First-principles data

formula & system & functional & remark & result \\
\hline
unsupported 10-cation-layer (111) slab cleaved from ferroelectric o-HfO$_2$ (Pca21) & without surface passivation, polar axis along [001] & PBEsol on r2SCAN+rVV10 geometries & not checked against measurements & bulk energy difference ΔE, parent phase minus monoclinic (P21/c) phase 60.0 meV per cation; vacuum level difference between the polar faces (positive minus negative) -4.23 eV \\
freestanding Hf$_{0.5}$Zr$_{0.5}$O$_2$ membrane with (101) faces and 8 cation layers, derived from the centrosymmetric Pbcn polymorph & 4.9 x 5.7 x 5.2 Å reference cell for hkl, interleaved Hf and Zr planes, top and bottom surfaces each with 2 H$_2$O adsorbed per 41 Å² cell & r2SCAN+rVV10 & not checked against measurements & bulk energy difference ΔE, parent phase minus monoclinic (P21/c) phase 131.9 meV per cation \\
a free-standing (101) film of 8 cation layers cut from polar orthorhombic (Pca21) ZrO2 & polar axis c, with 1 × (O added as a peroxide) on each face per 37 Å² cell & LDA on r2SCAN+rVV10 geometries & not checked against measurements & bulk energy difference ΔE, parent phase minus monoclinic (P21/c) phase 40.1 meV per cation \\